Simulation summary

Q: What does DFT (r2SCAN) give for the (40-1) surface of Sc2S3 in C2/m (remark: perhaps lowered by a distortion)?
A: The surface energy γ is 0.4 J/m².

Task: estimate the hybrid DFT (HSE06) result for 1T''-vanadium(IV) telluride.
Answer: computed band gap Eg 0.0 eV

Task: estimate the G0W0 from r2SCAN result for Rb6Ba2Pd in P-3m1 (start: r²SCAN).
Answer: G0W0 electron lifetime at 2 eV 2.3 fs, G0W0 electron inelastic mean free path at 2 eV 0.7 nm, G0W0 hole lifetime at 2 eV 3.6 fs, inelastic mean free path (IMFP) of 2 eV holes from G₀W₀ 0.9 nm and G0W0 electron inelastic mean free path at 5 eV 0.1 nm

Q: What does r2SCAN+rVV10 give for the Pd2CuO3(011) surface in Cccm, no. 66?
A: The surface energy γ is 1.7 J/m².

Q: What does optB86b-vdW give for TaSe3 (tantalum triselenide) in P21/m, no. 11?
A: The V/N is 22 Å³/atom.

Task: estimate the r2SCANh result for tri-α-PbO2-type zinc tantalate (remark: without LO-TO splitting).
Answer: maximum zone-center phonon frequency (no LO-TO splitting) 905 1/cm

Task: estimate the DFT (r2SCAN) result for the 4H-germanium(20-21) surface.
Answer: surface energy γ 1.1 J/m²
Experimentally, Ge (Fd-3m) has a surface energy of 1.06 J/m² ({111} implied).

Task: estimate the r2SCAN+rVV10 result for PtSiS in Pbca, no. 61.
Answer: κ_lat along the a axis at 300 K from the phonon Boltzmann equation in r2SCAN 33.64 W m⁻¹ K⁻¹, lattice contribution to the thermal conductivity along b at 300 K (Boltzmann transport, r2SCAN meta-GGA) 31.63 W m⁻¹ K⁻¹, lattice thermal conductivity along the c axis at 300 K (BTE, r2SCAN) 22.28 W m⁻¹ K⁻¹, Λ50 at 300 K (phonon BTE, r2SCAN) 204.9 nm, r2SCAN-BTE orientationally averaged lattice thermal conductivity at 300 K in the isotopically pure limit 29.86 W m⁻¹ K⁻¹ and relative weight of four-phonon processes in the scattering of heat-conducting phonons at 300 K (r2SCAN Boltzmann transport) 3.0 %

Task: estimate the r2SCAN, Reuss's bound at 300 K result for Al2O3 in P-3m1.
Answer: Reuss bulk modulus KR at 300 K (r2SCAN) 176.8 GPa
Experiment gives Al2O3 (corundum, R-3c) a bulk modulus of 253 GPa (adiabatic).

Task: estimate the r2SCAN+rVV10 result for Ga2NiLi in Fm-3m, no. 225.
Answer: V/N 12 Å³/atom

Task: estimate the r2SCAN+rVV10 result for Co2NiCaO6 in R-3, no. 148.
Answer: V/N 11 Å³/atom

Q: What does r2SCAN+rVV10 give for ordered AlSb0.25As0.75 in Pmn21, no. 31?
A: The magnetization M is 0.0 μ_B/atom.

Task: estimate the Boltzmann equation in r2SCAN result for SnTe (tin monotelluride) in P213, no. 198 (temperature: 300).
Answer: r2SCAN direction-averaged lattice thermal conductivity κL at 300 K 0.42 W m⁻¹ K⁻¹, lowest principal lattice thermal conductivity at 300 K from the phonon Boltzmann equation with r2SCAN force constants 0.42 W m⁻¹ K⁻¹, max-to-min anisotropy ratio of the phonon thermal conductivity at 300 K from r²SCAN BTE calculations 1.00, average phonon linewidth-to-frequency ratio at 300 K from the Boltzmann transport equation with r2SCAN 1.86 % and coherence fraction κC/(κP + κC) at 300 K from r2SCAN BTE calculations 30.35 %
When SnTe (Fm-3m) is measured, the thermal conductivity is 9.1 W/(m K) (300 K).

Q: What does r2SCAN+U give for CuMoO4 (cupric molybdate) in C2/m, no. 12?
A: The maximum local magnetic moment is 0.74 μB, the net magnetization is 0.00 T and the ferromagnetic stabilization energy relative to the lowest competing magnetic order is -4 meV per magnetic atom.

Task: estimate the r2SCAN+U result for MoO3 in I4/m (temperature: 300).
Answer: κph ∥ c (300 K, BTE, r2SCAN with Hubbard U) 8.80 W m⁻¹ K⁻¹

Task: estimate the r2SCAN+rVV10 result for Mg3GeSb4B4F34 in P1, no. 1.
Answer: E_form -3.0 eV atom⁻¹